Simulation summary

According to r²SCAN, the (130) surface of KTlZrF8 (C2/c) has a γ_surf of 0.38 J/m2.
At the r2SCAN+rVV10 level, the (001) surface of HgGaGeI (Pmma) shows a γ_surf of 0.15 J/m2.
According to r²SCAN, the (11-23) surface of KCdP (P63/mmc) has a γ_surf of 0.52 J/m2.
In experiments on the (0001) surface of C (P63/mmc), the surface energy is 0.11 J/m² (graphite, (0001) face, basal plane, approximate). According to r2SCAN+D4, a (0001) slab of graphite (C) (P6_3/mmc) has a γ_surf of 0.18 J/m2.